Computed values

Formula  Symmetry  System  Theory  Computed energy gap [eV]
NiAlP  #194  -  SCAN  0.00
M'-type lutetium tantalate  -  biaxially strained by -1.2% in the (100) plane  DFT (PBEsol)  4.00